First-principles data

Formula; Space group; Case; Functional; Remark; Fermi contact term for ⁶⁹Ga [MHz]; Axial hyperfine coupling constant b of ⁶⁹Ga (with A∥ = a + 2b) [MHz]
wurtzite GaN; P63mc; Mn on Ga's site next to O on N's site, charge +1, spin 2, about Cs symmetry, nucleus: Ga with 4 N at 1.93 to 1.95 Å, 3.23 Å from the atom with the most spin, mean of 2 alike; r2SCAN on HSE06 geometries; "the isotropic part lacks core polarization; in a test radical the isotropic part was over 25% off the all-electron value"; 18.6; 1.21